{"compound": "Pb2Cd2S3Te", "space_group": "P1", "system": "neutral cadmium-on-lead antisite defect (next to 5 S and 1 Te), periodic cell with 32 atoms", "method": "hybrid DFT (HSE06)", "calculated widest gap near the Fermi level [eV]": 1.259, "calculated gap between filled and empty levels [eV]": 1.259}
{"compound": "Mg5Ni3O8", "space_group": "R-3m", "system": "neutral Mg vacancy (site 1 of 3), 32-atom cell", "method": "PBEsol+SOC", "net spin moment of the cell [μB]": 10, "largest spin moment on one atom [μB]": 1.498, "largest orbital moment on one atom, in size [μB]": 0.144}
{"compound": "La3GeS2", "space_group": "P-3m1", "system": "Bi substituting for Ge, 1 in 4", "method": "hybrid DFT (HSE06)", "substitution energy [eV]": -0.28}
{"compound": "RhPt2Zn", "system": "slab model of the (100) surface, thickness ≈ 8 Å, indexed as {110} in the underlying tetragonal cell", "method": "DFT (LDA)", "density of states within about 0.2 eV of the Fermi level [states/eV per atom]": 1.027, "largest spin moment on one atom [μB]": 0.000}